Computed values

crystal, case, theory, remark, result
amorphous oxide of In and Zn in the atomic ratio 1:2, "O atom (bonded to 4 Zn; 3.00 Å from the defect) at an O vacancy holding one H (charge +1; as H on metal; the missing O was bonded to 1 In and 3 Zn; nearest metals Zn at 1.6 Å, Zn at 2.3 Å, In at 2.3 Å, Zn at 2.9 Å and Zn at 3.6 Å)", HSE06 on r2SCAN geometries, such values missed their lab check; a learned potential made the glass; includes a lasting rearrangement of the glass, C_Q (e²qQ/h) of ¹⁷O 2.42 MHz
interstitial Cd in amorphous Al2O3, "charge +1, Fermi level at the gap centre, ⟨lowest-energy site⟩ averaged over the simulation cells", HSE06 on r2SCAN geometries, not checked against measurements; a learned potential made the glass, insertion energy relative to an isolated Cd atom 1.03 eV
clean α-Al2O3(0001) slab, "C atom (bonded to 3 H and Ga; C-Ga 1.99 Å) of intact adsorbed GaMe3, surface coverage 0.73 nm⁻²", HSE06 ΔSCF on r2SCAN+rVV10 geometries, "its lab check passed, but had no case like this; at best metastable, as a reacted form is lower", "C 1s BE (vs. E_vac of the adsorbate-free surface, one-point calibration to experiment) 289.63 eV"
pair of neutral B and F atoms in vacuum, "lowest state found, referenced to the free atoms", scalar-relativistic CCSD(T), not checked against measurements, interaction energy at a separation of 0.25 Å 702.9 eV; interaction energy at a separation of 0.3 Å 480.6 eV; interaction energy at a separation of 0.35 Å 349.0 eV; interaction energy at a separation of 0.4 Å 261.6 eV; interaction energy at a separation of 0.45 Å 193.6 eV; interaction energy at a separation of 0.5 Å 140.1 eV
InGaZnO4 (amorphous), "Zn atom (bonded to 4 O; 3.15 Å from the defect) at interstitial H (charge -1; as H on metal; nearest metals Zn at 1.7 Å, Zn at 1.8 Å, Ga at 3.0 Å, Ga at 3.0 Å and Zn at 3.2 Å)", HSE06 on r2SCAN geometries, such values missed their lab check; a learned potential made the glass; usually not the lowest form at this charge, QCC C_Q for Zn-67 16.3 MHz
pair of neutral K and I atoms in vacuum, "lowest state found, referenced to the free atoms", scalar-relativistic CCSD(T), not checked against measurements, interaction energy at a separation of 0.9 Å 268.8 eV; interaction energy at a separation of 1 Å 186.3 eV; interaction energy at a separation of 1.1 Å 130.4 eV; interaction energy at a separation of 1.2 Å 91.11 eV; interaction energy at a separation of 1.3 Å 63.24 eV; interaction energy at a separation of 1.4 Å 44.28 eV
Si–H bond cleavage by H2O in the Si(SiH3)(SnH3)(OH)–H cluster model of SiGeSn in aqueous solution, "3 additional explicit water molecules, pure water, direct pathway without an adduct", r2SCAN-D4/SMD//B3LYP-D4, this method missed its lab check, Δ‡G at 25 °C (greatest increase from the reactants or any preceding local minimum) 89.1 kJ mol⁻¹; log10 of the per-bond transition state theory rate in s⁻¹ at 25 °C in pure H2O -2.8
non-crystalline SiOCN with 11 atom % H (represented by Si40O40N18C10H14), "reaction Si-N + HCl → Si-Cl + H-N of one molecule with one Si-N bond, single site selected for low ETS, d(Si–N) = 1.69 Å, attacked Si bonded to 2 O + 2 N, leaving N to 1 H + 2 Si at θ = 117°, 135° from this bond", PBE0-D3(BJ) on r2SCAN+rVV10 geometries, the glass is a bond-switching model; the highest of 2 saddles; the attacked bond doesn't fully break; a higher saddle may lie on the way, calculated HOMO–LUMO gap of the transition-state cell at Γ 6.00 eV
"H/Si(110) surface, H-covered everywhere but the reaction site", "reaction SiHCl3(g) → SiHCl2* + Cl* (dissociative adsorption; SiHCl2 goes to the Ge atom and Cl to the Si atom) at two bonded surface atoms (bare Si and bare Ge), surface cell area 1.25 nm²", rev-vdW-DF2//r2SCAN+rVV10, not checked against measurements, "energy of adsorption before reaction, with negative values for bound states -0.36 eV; ΔE_rxn from the separated reactants to the product -1.87 eV"
gas-phase reaction PbH3 → PbH2 + H, -, a collision-limit estimate on PBE0-D3(BJ), not checked against measurements, log₁₀ of the upper-bound high-pressure-limit rate coefficient in s⁻¹ at 200 °C 1.2; log₁₀ of the upper-bound high-pressure-limit rate coefficient in s⁻¹ at 300 °C 3.7; log₁₀ of the upper-bound high-pressure-limit rate coefficient in s⁻¹ at 400 °C 5.6
"one niobium atom on an unsupported, defect-free monolayer of 1H-MoS2", -, r2SCAN+rVV10, this method missed its lab check; a lower state that displaces an atom of the sheet isn't counted, "E_ads at the most favorable site, referenced to the isolated atom, positive for binding 2.66 eV; lowest-energy-site energy with respect to bulk niobium 4.10 eV"
antipolar Pbca-Hf0.5Zr0.5O2 with 6.25% of the host cations replaced by germanium, "-1% biaxial strain relative to the polar phase's (111) plane, lowest-energy orientation for this phase, one Hf15Zr15Ge2O64 SQS cell", HSE06 on r2SCAN+rVV10 geometries, not checked against measurements, "energy of the highest filled state with respect to the polar Pca2_1 film's, with the anions as the alignment reference 0.11 eV; conduction-band offset relative to the polar Pca21 film (anion-aligned) -0.30 eV"
elementary step Al(CH3CH(CH2)CH3)Cl2* → CH3CH(CH2)CH3* + AlCl2* on RuAl(100) with Al termination, -, rev-vdW-DF2, -, "Al-C separation at the saddle point for the dissociating bond 3.76 Å; ν_imag of the transition state (magnitude, slab frozen) 130 cm-1; q_ads(TS), net Bader charge -0.60 e; ΔE_ZPE‡ for the forward reaction -0.06 eV"
F on O's site in amorphous In-Ga-Zn oxide (In:Ga:Zn = 2:2:1), "at an O site originally bonded to In at 2.05 Å, In at 2.07 Å, In at 2.14 Å, Fermi level at the conduction band minimum, against ½F2 and ½O2", DFT-r2SCAN, a learned potential made the glass; not checked against measurements; one site in one model; includes a lasting rearrangement of the glass, energy required to form the defect in charge state -1 0.87 eV
an interstitial O2 molecule in amorphous In-Ga-Zn oxide (In:Ga:Zn = 1:1:4), mean over sites beside voids, DD-PBE0, "a learned potential made the glass; not checked against measurements, and a related check on crystals missed", (0/-2) thermodynamic transition level below the conduction band edge 0.99 eV; (0/-1) thermodynamic transition level below the conduction band edge 1.25 eV; (-1/-2) thermodynamic transition level below the conduction band edge 0.74 eV
the aqueous cleavage of the Sn-O bond of Sn(OH)3-OSn(OH)3 (a cluster model of SnO2) by HF, "4 further explicit waters, etchant at 1 mol/L, a path on which the metal first binds the new group", ωB97M-V/C-PCM//B3LYP-D4, "this method missed its lab check; includes the metal's uptake of water; the metal may hold too few waters; forms with a further bridge, which can be much lower, were left out", "Gibbs free energy of the reactant complex relative to the separated reactants at 25 °C -109.3 kJ mol⁻¹; activation free energy ΔG‡ from the isolated reactants to TS1 at 25 °C (H transfer with formation of the Sn-F bond) -73.6 kJ mol⁻¹; G_rel of the intermediate after coordination of a new non-water ligand to the metal and before bond cleavage (25 °C, reference: separated reactants) -142.8 kJ mol⁻¹; relative free energy of TS2 at 25 °C (Sn-O cleavage, separated reactants taken as zero) -80.0 kJ mol⁻¹; relative Gibbs energy of the post-reaction complex (25 °C, separated reactants as zero) -93.9 kJ mol⁻¹"
gas-phase ion-pair formation e⁻ + VMe → V⁺ + CH3⁻ + e⁻, -, PBE0-D3(BJ)//ωB97X-D3(BJ), not checked against measurements, thermochemical threshold at 0 K 9.07 eV
amorphous InGaZnO_x (In/Ga/Zn molar ratio 4/2/3), "O atom (bonded to 1 In and 2 Ga; 3.72 Å from the defect) at interstitial H (charge -1; as H on metal; nearest metals In at 1.9 Å, In at 2.1 Å, In at 3.0 Å, Zn at 3.3 Å and Ga at 3.6 Å)", LAK on r2SCAN geometries, such values missed their lab check; a learned potential made the glass; usually not the lowest form at this charge, C_Q (e²qQ/h) of ¹⁷O 4.70 MHz
a-SiO2 with 4.1 OH groups per nm² after chemisorption of Ru(PhEt)(Et-chd) at a surface O-H site to form O-Ru(PhEt)(Et-chd·H)*, "H2 adsorbed, in-plane cell area 1.45 nm², pressure of the gas 10 Pa", transition-state theory on ωB97M-V//r2SCAN+rVV10, not checked against measurements; one patch of a glass that a learned potential made; the precursor's own reaction is doubtful; the slab has a lower form, "log10 θeq of the intact molecule at 250 °C, neglecting reactions -7.9"
"near-interfacial V_O defect with one Se atom added, a-Al2O3 on a-InGaZnO4", "z = 0.6 Å into amorphous Al2O3, with z = 0 at interface 1", HISS, one site in one model; a lower structure may be missing; the passivant doesn't stay bonded at the defect; includes a wider rearrangement of the stack; its depth differs with its charge; not checked against measurements, "binding energy Eb referenced to an isolated Se atom, positive for a bound state, for the Fermi level at the valence band maximum of amorphous InGaZnO4 4.14 eV; energy gain on capture of a free Se atom (positive if bound), Fermi level at the centre of the a-InGaZnO4 gap 0.59 eV"
pair of neutral Cl and Xe atoms in vacuum, "lowest state found, referenced to the free atoms", scalar-relativistic Hartree-Fock, not checked against measurements, interaction energy at a separation of 0.6 Å 979.8 eV; interaction energy at a separation of 0.7 Å 594.8 eV; interaction energy at a separation of 0.8 Å 383.6 eV; interaction energy at a separation of 0.9 Å 260.3 eV; interaction energy at a separation of 1 Å 180.6 eV; interaction energy at a separation of 1.1 Å 126.5 eV
O atom loss from gaseous COBr2 to form CBr2, -, CCSD(T)//ωB97X-D3(BJ), not checked against measurements, energy required to break the bond at T = 0 K 7.17 eV
the gas-phase dissociative electron attachment e⁻ + Sb(OMe)3 → Sb(OMe)2⁻ + OCH3, -, B2GP-PLYP-D3(BJ)//ωB97X-D3(BJ), not checked against measurements, thermochemical threshold at 0 K 2.13 eV
gaseous InCl(OH2), name: aquachloroindium, binary-encounter-Bethe (BEB) theory on Hartree-Fock orbitals with an ωB97M-V threshold, not checked against measurements, total electron-impact ionization cross section Q_ion(10 eV) 0.182 Å²; total electron-impact ionization cross section Q_ion(12 eV) 0.745 Å²; total electron-impact ionization cross section Q_ion(15 eV) 2.13 Å²; total electron-impact ionization cross section Q_ion(20 eV) 4.26 Å²; total electron-impact ionization cross section Q_ion(30 eV) 6.95 Å²; total electron-impact ionization cross section Q_ion(50 eV) 9.25 Å²
perovskite SrTiO3:C (1 C_Ti per 8 f.u.), "stress-free, space group P1, pseudocubic axes a ≤ b ≤ c", r2SCAN+rVV10, not checked against measurements, "cell parameter a 3.903 Å; lattice parameter b 3.909 Å; lattice constant c 3.911 Å; V/Z 59.64 Å³; ⟨B–X–B⟩ angle (B = octahedral cation, X = bridging anion) 168.3 deg; largest deviation of α, β or γ from 90° 0.8 deg"
Si3N4-covered Si(001), Si atom (bonded to 1 H at 1.46 Å and 3 N at 1.68 to 1.72 Å; 1.9 Å into the amorphous Si3N4 from the interface) in a stack, r2SCAN ΔSCF on HSE06 geometries, atoms' shifts narrowly missed their lab check; one small model of the interface; the frozen core made Si's shifts 12% too large in test molecules; includes this model's interface dipole, Si 2p binding energy shift relative to the average inside the Si layer 1.67 eV
amorphous InGaZnO_x (In/Ga/Zn molar ratio 1/2/1), "In atom (neighbours O at 2.18, 2.19, 2.19, 2.22, 2.23 and 2.23 Å; nearest metal Ga at 3.12 Å; 3.92 Å from the defect) at an O vacancy holding one H (charge 0; as H on metal; the missing O was bonded to 1 In and 2 Ga; nearest metals In at 1.5 Å, Ga at 1.8 Å, Zn at 2.3 Å, Ga at 2.8 Å and Zn at 3.7 Å)", DFT-r2SCAN, a learned potential made the glass; this form is never the stable one in HSE06, l = 0 component of the spin population in the atom's PAW augmentation sphere -0.001 electrons; l = 1 projected spin population in the atom's PAW augmentation sphere -0.001 electrons; d-orbital spin population in the atom's PAW sphere 0.000 electrons
germanium (Ge), Ti at a substitutional site (TiGe), DFT-r2SCAN, -, minimum Ti–Ge interatomic distance in charge state 0 2.46 Å; titanium displacement from the lattice site in the 0 charge state 0.91 Å
"Co native oxide surface model: wurtzite CoO(0001), 5.7 OH/nm², all bridging", "bis(ethylcyclopentadienyl)ruthenium adsorbed on a full inhibitor layer of aniline (bound by aniline + OH* → C6H6N* + H2O; 3.6 per nm²), 1.40 nm² surface unit cell", transition-state theory on r2SCAN+rVV10, not checked against measurements; with estimated vibrations, "Arrhenius activation energy Ea,des for desorption of the intact molecule, T = 250 °C 0.64 eV; log10 of the pre-exponential factor for molecular desorption in s⁻¹ at 250 °C 18.2; base-10 logarithm of the rate constant for desorption of the intact molecule in s⁻¹ at 150 °C 10.5; base-10 logarithm of the rate constant for desorption of the intact molecule in s⁻¹ at 250 °C 12.0; base-10 logarithm of the rate constant for desorption of the intact molecule in s⁻¹ at 350 °C 13.0"
tetragonal perovskite PTO, P interstitial (P_i), DFT-r2SCAN, -, QTAIM charge of the P atom with the defect in the +5 charge state 3.29 e; QTAIM charge of the P atom with the defect in the +4 charge state 2.98 e; QTAIM charge of the P atom with the defect in the +3 charge state 2.52 e; QTAIM charge of the P atom with the defect in the -1 charge state -0.05 e
product complex of the vapor-phase ligand redistribution MoCl4 + Zn(C2H5)2 → Mo(C2H5)Cl3 + Zn(C2H5)Cl, triplet spin state, PW6B95-D3(BJ)//ωB97X-D3(BJ), not checked against measurements, relative enthalpy at 298 K (vs. separated reactants) -140.8 kJ mol⁻¹
gaseous Se(NMe2)(OH), name: (dimethylamido)(hydroxo)selenium, binary-encounter-Bethe (BEB) theory on Hartree-Fock orbitals with an ωB97M-V threshold, not checked against measurements, total electron-impact ionization cross section Q_ion(10 eV) 0.311 Å²; total electron-impact ionization cross section Q_ion(12 eV) 0.920 Å²; total electron-impact ionization cross section Q_ion(15 eV) 2.03 Å²; total electron-impact ionization cross section Q_ion(20 eV) 4.65 Å²; total electron-impact ionization cross section Q_ion(30 eV) 8.72 Å²; total electron-impact ionization cross section Q_ion(50 eV) 12.2 Å²